Calculated properties

Q: What does r2SCAN+U give for the alpha-GaAgO2 (01-12) surface (space group R-3m)?
A: The ionization potential is 5.49 eV.

Q: What does r2SCAN+rVV10 give for the monoclinic HgAg2SiSeS3 (010) surface (space group Pc)?
A: The ionization potential is 5.82 eV.

Task: estimate the r2SCAN+rVV10 result for the trigonal Bi2K3I6Br3 (0001) surface (space group P-3m1).
Answer: ionization potential 6.35 eV

Task: estimate the r²SCAN result for the rhombohedral TiCaO3 (11-20) surface (space group R3c).
Answer: ionization potential 6.53 eV